Calculated properties

According to PBEsol, a sheet of LuNbS6 has a work function φ of 5.87 eV.
According to PBEsol, MoIrCoNi in Pmmm, orthorhombic has a V/N of 12.4 A^3/atom.
According to HSE06@PBE, Zn2SeS in P6_3mc, hexagonal (P3m1 order with 50% unlike pairs) has a calculated band-gap energy of 2.63 eV.
At the LAK level, Sc3InN4 in R-3m, rhombohedral (remark: doubtful: it includes the strain energy of another functional's geometry) shows a heat of formation of -1.53 eV atom⁻¹.
According to AM05, Zr3Si3N8 in R3, rhombohedral (remark: doubtful: it includes the strain energy of another functional's geometry) has a heat of formation of -1.30 eV atom⁻¹.
According to PBE, Ru3PtNiSi5 in P4mm, tetragonal has a heat of formation of -0.46 eV atom⁻¹.
According to PBEsol, Ba3SrTaNbS9 in P3m1 has a me* of 0.30 mₑ.
At the LDA level, ScHf2Nb in Pmm2, orthorhombic (-3% biaxial strain in the (001) plane, other dimensions held) shows a N(E) within ~0.2 eV of EF of 1.028 states/eV per atom and an average Fermi velocity of 2.846 10⁵ m/s.
According to LDA, CuSn2ZnO4 in P4/nmm, tetragonal has a magnetic moment per atom of 0.00 μB per atom.
According to PBEsol, AlBN2 in Cm, monoclinic (+4.5% uniaxial strain along [010]) has a calculated band-gap energy of 2.64 eV.
At the rev-vdW-DF2 level, B3 lithium chloride shows a Voigt–Reuss–Hill shear modulus of 8.23 GPa, an aggregate Young's modulus Y (VRH) of 22.20 GPa, a stiffness matrix element C11 of 30.18 GPa, a stiffness matrix element C12 of 21.58 GPa and a stiffness matrix element C44 of 12.69 GPa. Experiment gives LiCl (NaCl structure, Fm-3m) a Young's modulus of 47.97 GPa (polycrystal, 298 K, Voigt-Reuss-Hill average of single-crystal constants, from single-crystal elastic constants). Experiment gives LiCl (rock salt, Fm-3m) a shear modulus of 20.04 GPa (300 K, Hill average of measured single-crystal constants, ultrasonic pulse).
At the PBEsol level, NbTi3O8 in C2/m, monoclinic shows a V/N of 10.7 A^3/atom.
At the PBE level, FeCu3Co4Mn4Ni4 in I4mm, tetragonal (at 10 GPa) shows a N(E) within ~0.4 eV of EF of 0.907 states/eV per atom, a spin polarisation near the Fermi level of 11.14 % and a highest spin moment of any atom of 2.757 Bohr magnetons.
At the PBE+D3 level, PbHgZnTe3 in P3m1, trigonal shows a me* of 0.12 mₑ.
At the r2SCAN level, GeSc2Te4 in I-4m2, tetragonal shows a heat of formation of -0.94 eV atom⁻¹.
At the PBEsol level, Cu2SnO4 in Fd-3m shows a N(E) within ~0.4 eV of EF of 0.580 states/eV per atom, a spin polarisation near the Fermi level of -70.04 % and a highest spin moment of any atom of 0.623 Bohr magnetons.